an Y<sub>3</sub>Si<sub>5</sub>/CdSe(000-1) stack was studied in r²SCAN with HSE06 band edges (remark: this method failed a lab check: a barrier's change between two contacts on one III–V crystal; this method failed a lab check: a barrier's change between two nitrides or other such compounds on Si or Ge), where its electron injection barrier equals -0.459 eV and its hole injection barrier equals 1.87 eV.

Within r2SCAN, calcium rhodium oxide (CaRh<sub>2</sub>O<sub>4</sub>) in Pnma is found to have a theoretical density of 6.79 g/cc, an E<sub>hull</sub> (compound itself excluded from the hull) of -45 meV/atom and an atomisation energy per atom of 5.14 eV atom⁻¹.

P-3m1 Ti2O(0001) on F-43m AlSb(110), fit 3 was studied in r²SCAN+rVV10 (remark: this method failed a lab check: work of separation), where its ideal work of separation (W<sub>sep</sub>) equals 2.46 J/m2.

Within HSE06 with spin–orbit coupling, In<sub>x</sub>Al<sub>1−x</sub>As (x = 0.5)/GaAs<sub>1−x</sub>Sb<sub>x</sub> (x = 0.9375) on a (110) InP substrate is found to have a CBO (GaAs<sub>0.0625</sub>Sb<sub>0.9375</sub> − In<sub>0.5</sub>Al<sub>0.5</sub>As) of 0.163 eV, a VBO (In<sub>0.5</sub>Al<sub>0.5</sub>As − GaAs<sub>0.0625</sub>Sb<sub>0.9375</sub>) of -1.16 eV, a theoretical E<sub>g</sub>(In<sub>0.5</sub>Al<sub>0.5</sub>As) of 1.42 eV and a theoretical E<sub>g</sub>(GaAs<sub>0.0625</sub>Sb<sub>0.9375</sub>) of 0.428 eV.

Within r²SCAN+rVV10 with HSE06 band edges, cubic CuI(110)/SrS<sub>2</sub>(112) is found to have a VBO (CuI − SrS<sub>2</sub>) of 0.0323 eV and a CBO (CuI − SrS<sub>2</sub>) of 0.212 eV.

Within r²SCAN+rVV10 with HSE06 band edges, ZnAl<sub>2</sub>O<sub>4</sub>(110) with a FeCo(110) overlayer (remark: this method failed a lab check: a barrier's change between two metals on one substrate) is found to have an electron injection barrier of 2.43 eV and a hole injection barrier of 3.61 eV.

NaF(100)/TmNiSb(110), coincidence cell 2 was studied in r²SCAN+rVV10 with HSE06 band edges (remark: 4f levels left out), where its VBO (NaF − TmNiSb) equals -6.97 eV and its CBO (NaF − TmNiSb) equals 1.48 eV.

Within r²SCAN+rVV10, LaCu<sub>2</sub>(10-11) deposited on SrTiO<sub>3</sub>(100) (remark: this method failed a lab check: work of separation) is found to have an ideal work of separation (W<sub>sep</sub>) of 2.31 J/m2.